TiAuCuIn [F-43m] | r2SCAN meta-GGA | volume 16.6 Å³/atom